We ran r2SCAN meta-GGA on CaAu2Zn3 in P6/mmm and found that its shortest Au–Zn bond length is 2.68 Å and its shortest Ca–Au bond length is 3.12 Å.
When Rb2TlCeCl6 in P21/c is calculated with r2SCAN+U, the shortest Ce–Cl bond length is 2.76 Å, the shortest Tl–Cl bond length is 3.15 Å and the shortest Rb–Cl bond length is 3.28 Å.
When In2IrSc8 in No. 71 is calculated with r2SCAN meta-GGA, the shortest Sc–Ir bond length is 2.59 Å, the shortest Sc–In bond length is 3.09 Å and the nearest-neighbour Sc–Sc distance is 3.14 Å.
When CaAg2GaS4 in I-42m is calculated with r2SCAN meta-GGA, the shortest Ga–S bond length is 2.29 Å, the shortest Ag–S bond length is 2.53 Å and the shortest Ca–S bond length is 2.87 Å.
When CaCsHCl2 in No. 123 is calculated with r2SCAN+rVV10, the shortest Ca–H bond length is 2.23 Å, the shortest Ca–Cl bond length is 2.74 Å and the shortest Cs–Cl bond length is 3.54 Å.
We ran r2SCAN+rVV10 on SnHgLi2Se4 in No. 121 and found that its shortest Li–Se bond length is 2.51 Å, its shortest Sn–Se bond length is 2.54 Å and its shortest Hg–Se bond length is 2.68 Å.
When V2SrTl2O7 in No. 155 is calculated with r2SCAN meta-GGA, the shortest V–O bond length is 1.69 Å, the shortest Sr–O bond length is 2.53 Å and the shortest Tl–O bond length is 2.59 Å.
When Pt2SrBa in No. 187 is calculated with r2SCAN meta-GGA, the nearest-neighbour Pt–Pt distance is 2.70 Å, the shortest Sr–Pt bond length is 3.17 Å and the shortest Ba–Pt bond length is 3.18 Å.
We ran r2SCAN meta-GGA on BiIn7 in No. 139 and found that its shortest In–Bi bond length is 3.21 Å and its nearest-neighbour In–In distance is 3.21 Å.
We ran r2SCAN+U on Rb3CePu2O9 in Cm and found that its shortest Pu–O bond length is 1.93 Å, its shortest Ce–O bond length is 2.11 Å and its shortest Rb–O bond length is 3.00 Å.
We ran r2SCAN meta-GGA on BiSn2Mg8 in No. 12 and found that its shortest Mg–Sn bond length is 2.93 Å and its shortest Mg–Bi bond length is 3.13 Å.
When Nb2Se9 in No. 15 is calculated with r2SCAN+rVV10, the nearest-neighbour Se–Se distance is 2.32 Å and the shortest Nb–Se bond length is 2.63 Å.
We ran r2SCAN+rVV10 on Cs4EuSn3Se9 in R3 and found that its shortest Sn–Se bond length is 2.50 Å, its shortest Eu–Se bond length is 3.04 Å and its shortest Cs–Se bond length is 3.67 Å.
We ran r2SCAN meta-GGA on In4Mg in No. 123 and found that its nearest-neighbour In–In distance is 3.22 Å and its shortest Mg–In bond length is 3.22 Å.
When RuMg23La6 in No. 225 is calculated with r2SCAN meta-GGA, the shortest La–Ru bond length is 2.87 Å and the nearest-neighbour Mg–Mg distance is 2.99 Å.
We ran r2SCAN+rVV10 on ThPb3Na2Se6 in No. 12 and found that its shortest Th–Se bond length is 2.90 Å, its shortest Na–Se bond length is 3.01 Å and its shortest Pb–Se bond length is 3.02 Å.